Calculated properties

We ran PBE on the Ni-Ag-Cu-Sn compound Ni4AgCuSn2 in No. 166 ((10-10)-plane biaxial strain: +0.75%) and found that its volume is 14 Å3/atom. We ran PET-OMat-S (machine-learned potential) on the strontium copper chromium oxide Sr2CuCrO4 in No. 123 (remark: not the ground state) and found that its volume is 14 Å3/atom.